DFT results

formula; space group; theory; result
rhombohedral Ni2Po2Cl; R-3m, rhombohedral; DFT (r2SCAN); "e-ph-limited resistivity at 300 K, minimised over current direction 17.53 uOhm cm; ratio of the largest to the smallest principal resistivity 15.83; ρ_ph(77 K) from Ziman's formula with r2SCAN 5.05 uOhm cm; r2SCAN relative temperature coefficient of the electron-phonon resistivity, d(ln ρ)/dT, at 300 K 0.35 % per K; τ_Drude (300 K, r2SCAN) 15.4 fs; r2SCAN plasma frequency 3.53 eV"
tetragonal SrHg3Pb; I4mm, tetragonal; r²SCAN with spin-orbit coupling; Fermi-surface-averaged spin splitting in r²SCAN 147 meV